Compound & Space group & Functional & Average volume per atom [Å³/atom] \\
\hline
copper magnesium oxide Cu14MgO16 & P-1 & r2SCAN+U+rVV10 & 10.1 \\
strontium tungsten oxide SrW2O7 & P-1 & r²SCAN & 14.1 \\